PBE run on MnZnOS [P3m1] finished: total magnetic moment per atom = 1.25 μ_B/atom
RPBE run on B2 FeRh(110), t_film = 12.6 Å finished: total magnetic moment per atom = 2.12 μ_B/atom
r²SCAN run on MoFe2B4(001) [Immm], t_film = 18.8 Å finished: total magnetic moment per atom = 0.37 μ_B/atom
PW91 run on CuAu-type NiPt(101), t_film = 17.4 Å finished: total magnetic moment per atom = 0.54 μ_B/atom